Simulation summary

Task: estimate the r²SCAN result for the (101) surface of Rh2ZnTe [I4/mmm].
Answer: workfunction 4.62 eV

Q: What does r²SCAN give for a Hf5Ge4(101) slab [Pnma]?
A: The workfunction is 4.09 eV.

Task: estimate the GGA-PBEsol result for a Ta2Te(001) slab [P4/nmm].
Answer: workfunction 3.77 eV

Task: estimate the r²SCAN result for an Ag2GaO3(11-20) slab [P6_3/mcm].
Answer: workfunction 5.73 eV

Task: estimate the r²SCAN result for the (01-18) surface of TaNb2C2 [R-3m].
Answer: workfunction 3.57 eV

Task: estimate the r²SCAN result for a Sc2Ir3Ga(151) slab [Cmmm].
Answer: workfunction 4.17 eV

Q: What does r²SCAN give for the (010) surface of LuScMg4Rh4 [Amm2]?
A: The workfunction is 3.73 eV.

Task: estimate the r²SCAN result for an In2Zr6P3S6(0001) slab [R-3].
Answer: workfunction 3.89 eV

Task: estimate the r²SCAN result for a Hf2OsSi2(211) slab [P4/mbm].
Answer: workfunction 4.30 eV

Task: estimate the r²SCAN result for a Mg2Mo2C(0001) slab [P-3m1].
Answer: workfunction 3.85 eV

Task: estimate the r²SCAN result for a ZrCo2Si2(103) slab [I4/mmm] (treated as non-magnetic).
Answer: workfunction 4.50 eV

Task: estimate the r²SCAN result for the (100) surface of Ni2Ge2P [P21/m] (no spin).
Answer: workfunction 4.64 eV

Task: estimate the r²SCAN result for a Gd7Rh17(100) slab [P-43m].
Answer: workfunction 3.99 eV

Q: What does r2SCAN+rVV10 give for a La2RuIr5(0001) slab [P-3m1]?
A: The workfunction is 2.72 eV.

Q: What does r²SCAN give for a TaCoNi2(012) slab [Pmmn]?
A: The workfunction is 4.76 eV.

Task: estimate the r²SCAN result for a beta-Hf(100) slab.
Answer: workfunction 3.23 eV
Experimentally, Hf (β, Im-3m) has a work function of 3.53 eV.

Q: What does r²SCAN give for a Ta2MoN3(10-10) slab [P-62m]?
A: The workfunction is 4.62 eV.

Task: estimate the r²SCAN result for an IrPd6Au2Zn9(331) slab [Cmmm].
Answer: workfunction 4.81 eV

Task: estimate the r²SCAN result for a RhPdP(101) slab [Pnma].
Answer: workfunction 4.77 eV

Q: What does r²SCAN give for a Zr2TiSi(120) slab [P4_2/n]?
A: The workfunction is 3.68 eV.

Task: estimate the r2SCAN+rVV10 result for a Lu3MgAs3Te(0001) slab [P-3m1].
Answer: workfunction 6.06 eV

Task: estimate the r²SCAN result for a Fe3CoAl4(110) slab [P4/mmm].
Answer: workfunction 4.64 eV

Q: What does r²SCAN give for a Mo2RuB2(210) slab [P4/mbm]?
A: The workfunction is 4.72 eV.

Task: estimate the r²SCAN result for the (041) surface of Cr3B2 [Cmmm] (no spin).
Answer: workfunction 4.91 eV